DFT results

HSE06 predicts that the Si-vacancy pair (Si_Ge–V_O) in rutile germanium(IV) oxide in P4₂/mnm (charge +1, spin 1/2, about C2v symmetry, nucleus: Ge with 6 O at 1.88 to 1.93 Å, 3.41 Å from the atom with the most spin) (remark: this charge is never the stable one; the isotropic part lacks core polarization) has a ⁷³Ge principal hyperfine coupling constant of smallest magnitude of -37.8 MHz, a ⁷³Ge A-tensor principal component (second largest in magnitude) of -37.9 MHz and a principal ⁷³Ge HFCC of greatest magnitude of -42.3 MHz.
HSE06 gives Ge on La's site next to a vacancy of La in hexagonal La2O3 in P-3m1 (charge -1, spin 1/2, about C1 symmetry, nucleus: Ge with 4 O at 1.76 to 1.79 Å, part of the defect, 3.37 Å from the atom with the most spin) (remark: this charge is never the stable one; the isotropic part lacks core polarization) a ⁷³Ge principal hyperfine coupling constant of smallest magnitude of 2.05 MHz, a ⁷³Ge A-tensor principal component (second largest in magnitude) of 2.31 MHz and a principal ⁷³Ge HFCC of greatest magnitude of 2.34 MHz.
HSE06 gives the Bi-C pair (Bi_Ge–C_Ge) in diamond-cubic germanium (at the measured lattice, charge 0, spin 1/2, about C3v symmetry, nucleus: Ge with 4 Ge at 2.44 to 2.46 Å, 3.65 Å from the atom with the most spin, mean of 3 alike) (remark: the isotropic part lacks core polarization) a ⁷³Ge principal hyperfine coupling constant of smallest magnitude of -7.11 MHz, a ⁷³Ge A-tensor principal component (second largest in magnitude) of -7.29 MHz and a principal ⁷³Ge HFCC of greatest magnitude of -8.70 MHz.